Computed values

1. monoclinic K<sub>2</sub>Pb<sub>2</sub>Te<sub>3</sub> [No. 15]: r²SCAN+rVV10 bulk modulus 23 GPa
2. orthorhombic LiMg<sub>2</sub>Te<sub>2</sub>I [No. 36]: r²SCAN+rVV10 bulk modulus 28 GPa
3. BaSnO3 [P63/mmc]: r²SCAN bulk modulus 117 GPa; vs experimental value: BaSnO3 (cubic, Pm-3m): bulk modulus = 146 GPa (ceramic)
4. tetragonal ZnSnN<sub>2</sub> (zinc tin nitride) [No. 115]: r²SCAN bulk modulus 154 GPa
5. rhombohedral Sc<sub>5</sub>N<sub>4</sub> [No. 166]: r²SCAN bulk modulus 154 GPa
6. orthorhombic AgNbMoS<sub>4</sub> [No. 63]: r²SCAN+rVV10 bulk modulus 78 GPa
7. SrZr4Tc3Bi [P4/nmm]: r²SCAN bulk modulus 86 GPa
8. monoclinic Ru<sub>2</sub>GaAs [No. 4]: r²SCAN+rVV10 bulk modulus 187 GPa